Computed values

[PBEsol with a finer k-mesh on r2SCAN+rVV10 geometries] W(110)/w-Al0.67Sc0.33N(0001)/W(110) capacitor in short circuit, 8 cation planes thick, ordered alloy with zigzag chains of the rarer cation, bcc W strained to fit the film, abrupt single-domain model, polarized from bottom to top, with one N moved from the film's outermost layer into the electrode at the top interface, one per 83 Å², neutral cell (remark: not checked against measurements): energy to move that N into the electrode = 1.85 eV
[r2SCAN+rVV10] hexagonal wurtzite Al0.67Sc0.33N(0001) slab between the Rh-terminated (001) surfaces of two RhAl electrodes shorted together, 8 cation planes thick, ordered alloy with zigzag chains of the rarer cation, CsCl-type RhAl strained to fit the film, abrupt single-domain model, polarized from bottom to top, with one N moved from the film's outermost layer into the electrode at the bottom interface, one per 83 Å², neutral cell (remark: not checked against measurements; the electrode is strained by up to 5.3%): energy to move that N into the electrode = 3.79 eV, number of electrons that the defect gives the bottom electrode's own atoms (Bader) = -0.54, number of electrons that the defect gives the top electrode's own atoms (Bader) = -0.05, Bader charge of the moved N = -1.94 e, depth of the moved N past the electrode's first metal plane = 1.37 Å
[LDA on r2SCAN+rVV10 geometries] short-circuited RhAl(110)/wurtzite AlN(0001)/RhAl(110) capacitor, 8 cation planes thick, CsCl-type RhAl strained to fit the film, abrupt single-domain model, polarized from bottom to top, with one N moved from the film's outermost layer into the electrode at the bottom interface, one per 83 Å², neutral cell (remark: not checked against measurements; the electrode is strained by up to 6.4%; an electrode reconstructed): energy to move that N into the electrode = 2.37 eV